Computed values

α-cristobalite SiO2(101) with 4.9 single silanols per nm², C atom (in C4H13N2OZr; bonded to 3 H and N; C-N 1.45 Å) of the adsorbed product of the step O-Zr(NMe2)3* + H2O → O-Zr(NMe2)2(OH)* + HNMe2 (earlier: Zr(NMe2)4 binds at O-H and loses NMe2 as HNMe2), coverage 0.61 per nm² by r2SCAN ΔSCF on r2SCAN+rVV10 geometries (remark: not checked against measurements; the product may have lower forms) → C 1s core-level binding-energy shift relative to C bonded to 3 H and N in gaseous Zr(NMe2)4, averaged over 8 such atoms 0.75 eV, initial-state part of the C 1s shift (relative to C bonded to 3 H and N in gaseous Zr(NMe2)4, a mean over 8 such atoms) 1.23 eV, final-state effect on the C 1s BE shift relative to C bonded to 3 H and N in gaseous Zr(NMe2)4, an average over 8 such atoms -0.48 eV
4H-SiC(1-100)/SiO$_{2}$ interface structure, C atom (bonded to 1 C at 1.56 Å and 3 Si at 1.90 to 1.95 Å; bonded to the added C; 1.1 Å into the 4H-SiC from the interface) at interstitial C (charge -1; spin moment 1 μB; 0.9 Å into the 4H-SiC from the interface) in a stack by PBEsol ΔSCF on HSE06 geometries (remark: atoms' shifts narrowly missed their lab check; one small model of the interface; the mean of any spin-split line; includes a wider rearrangement of the stack; atoms move off their sites) → C 1s core-level shift relative to the same atom in the defect-free structure 0.19 eV
hydroxylated monoclinic ZrO2(001), with 7.5 bridging OH per nm², C atom (in C9H17N2Zr; bonded to 3 H and N; C-N 1.45 Å; one of 2 alike) of the adsorbed product of the step O-H* + ZrCp(NMe2)3 → O-Zr(C5H5)(NMe2)2* + HNMe2, coverage 0.93 per nm² by PBEsol ΔSCF on r2SCAN+rVV10 geometries (remark: not checked against measurements; the product may have lower forms) → C 1s binding energy shift with respect to C bound to 3 H and one N in gas-phase CpZr(NMe2)3 -1.05 eV
bare Ru(0001), C atom (in C2H6N; bonded to 3 H and N; C-N 1.45 Å) of the adsorbed product of the step Ta(NMe2)5 → Ta(NMe2)4* + NMe2*, coverage 0.99 per nm² by RPBE ΔSCF on r2SCAN+rVV10 geometries (remark: not checked against measurements; the product may have lower forms) → C 1s binding energy plus the adsorbate-free surface's work function, minus the 1s binding energy of C bonded to 3 H and N in gas-phase Ta(NMe2)5 -0.06 eV
clean m-HfO$_{2}$(-111), C atom (in C4H12NSi; bonded to 3 H and N; one of 2 alike) of reacted SiMe2(NMe2)2 (split into C4H12NSi (on Hf and O) and C2H6N (on Hf)), coverage 0.76 per nm² by HSE06 ΔSCF on r2SCAN+rVV10 geometries (remark: not checked against measurements; other products may be lower) → ΔE$_{b}$(C 1s) vs. C bound to 3 H and one N in gaseous (CH3)2Si[N(CH3)2]2 0.28 eV
β-Si$_{3}$N$_{4}$ (0001) surface without adsorbates, C atom (in C2H5Ga; bonded to 3 H and C) of reacted GaEt3 (split into C2H5Ga (on N) and 2 × C2H5 (on Si)), coverage 0.67 per nm² by r2SCAN ΔSCF on r2SCAN+rVV10 geometries (remark: not checked against measurements; the surface is metastable, as it has a lower form; other products may be lower) → C 1s BE shift from TEGa vapor (reference atom: C bonded to 3 H and C) 0.94 eV, initial-state part of the C 1s shift (relative to C bonded to 3 H and C in gaseous GaEt3) 2.68 eV, final-state (screening) component of the C 1s core-level shift relative to C bonded to 3 H and one C neighbour in gaseous triethylgallium -1.74 eV
uncovered (111) face of copper, C atom (bonded to O and 2 C; one of 2 alike) of intact adsorbed 2,2,6,6-tetramethyl-3,5-heptanedione (enol), coverage 0.67 per nm² by PBEsol ΔSCF on r2SCAN+rVV10 geometries (remark: not checked against measurements) → core-level C 1s binding-energy shift (relative to C bonded to O and 2 C in gaseous Hthd, a mean over 2 such atoms, after adding the adsorbate-free surface's work function) -1.51 eV
hydroxylated (0001) surface of α-Al$_{2}$O$_{3}$ with a bridging OH density of 15.3 nm⁻², C atom (in C2H7NSi; bonded to 3 H and N; one of 2 alike) of the adsorbed product of the step O-H* + O-SiH(NMe2)2* → (O)2SiH(NMe2)* + HNMe2 (earlier: SiH(NMe2)3 binds at O-H and loses NMe2 as HNMe2), coverage 0.73 per nm² by r2SCAN ΔSCF on r2SCAN+rVV10 geometries (remark: not checked against measurements; the product may have lower forms) → C 1s core-level shift (CLS) referenced to C with 3 H and one N as bonded neighbors in the free tris(dimethylamino)silane (3DMAS) molecule -1.37 eV, initial-state component of the C 1s chemical shift with respect to C with one N and 3 H neighbours in tris(dimethylamino)silane vapour -0.61 eV, ΔBE_FS(C 1s) vs. C bonded to 3 H and N in gas-phase HSi(NMe2)3 -0.76 eV